Simulation summary

We ran DFT-HSE06 on Ge3SeTe2 (P3m1) (biaxially strained by +2.4% in the (0001) plane) and found that its frequency of the lowest Γ-point optical mode (negative values denote imaginary frequencies) is 50.30 cm^-1.

We ran DFT-PBEsol on Cs3O4F (I4/mmm) (on the lattice of Rb3O4F) and found that its frequency of the lowest Γ-point optical mode (negative values denote imaginary frequencies) is 22.20 cm^-1.

We ran SevenNet-l3i5 (machine-learned potential) on CsClF6 (R-3) and found that its frequency of the lowest Γ-point optical mode (negative values denote imaginary frequencies) is 28.64 cm^-1.

When CuSnBi (F-43m) is calculated with PET-OMat-S (machine-learned potential), the frequency of the lowest Γ-point optical mode (negative values denote imaginary frequencies) is 68.72 cm^-1.

When PbSnGa2Sr3 (Imm2) is calculated with DFT-r2SCAN, the frequency of the lowest Γ-point optical mode (negative values denote imaginary frequencies) is 40.32 cm^-1.

When ordered In0.25Ga0.75P0.5Sb0.5 (P3m1) (at the lattice parameters of InAl3P2Sb2) is calculated with DFT-r2SCAN, the frequency of the lowest Γ-point optical mode (negative values denote imaginary frequencies) is 40.45 cm^-1.

We ran PET-OMAD-S (machine-learned potential) on ordered In2S0.5Se0.5 (C2/m) (biaxially strained by +1% in the (001) plane) and found that its frequency of the lowest Γ-point optical mode (negative values denote imaginary frequencies) is 35.68 cm^-1.

When Ag3SO4F (P-43m) is calculated with r2SCAN+D4, the frequency of the lowest Γ-point optical mode (negative values denote imaginary frequencies) is 21.58 cm^-1, the average electronic part of the relative permittivity is 3.449, the n_avg (long-wavelength limit, mean over directions) is 1.857 and the birefringence n∥ − n⊥ relative to the optic axis is 0.000.

When CoTa4Si (I422) (under uniaxial strain of +0.8% in the [110] direction) is calculated with DFT-r2SCAN, the frequency of the lowest Γ-point optical mode (negative values denote imaginary frequencies) is 92.30 cm^-1.

When chalcopyrite-type CuPN2 (biaxially strained by -0.8% in the (110) plane) is calculated with DFT-PBEsol, the frequency of the lowest Γ-point optical mode (negative values denote imaginary frequencies) is 116.3 cm^-1, the average electronic part of the relative permittivity is 6.857 and the n_avg (long-wavelength limit, mean over directions) is 2.619.

In experiments on AgAlS2 (chalcopyrite, I-42d) at ambient pressure, the refractive index is 2.3. We ran r2SCAN+D3(BJ) on chalcopyrite silver aluminum disulfide (pressure: 1.5 GPa) and found that its frequency of the lowest Γ-point optical mode (negative values denote imaginary frequencies) is 29.43 cm^-1, its average electronic part of the relative permittivity is 5.337, its n_avg (long-wavelength limit, mean over directions) is 2.310 and its birefringence n∥ − n⊥ relative to the optic axis is -0.084.

When Ga7P4As3 (R3m) is calculated with DFT-PBEsol, the frequency of the lowest Γ-point optical mode (negative values denote imaginary frequencies) is 38.75 cm^-1.